According to WC, LiCu<sub>3</sub>TiTe<sub>4</sub> (space group P-43m) has a cell volume per atom of 24.3 Å^3/atom.